At the rev-vdW-DF2//r2SCAN+rVV10 level, the reaction Al* + 3 F* + 3 HBr(g) → Al vacancy + AlBr3(g) + 3 HF(g) at a top Al atom (originally bonded to 3 O and 3 F) on (0001) surface of fluorinated α-Al2O3, 15.3 F atoms/nm² (1.37 nm² surface cell) (remark: r2SCAN+rVV10 missed its lab check on which materials etch) shows a ΔE_rxn per atom removed (overall reaction) of 4.74 eV.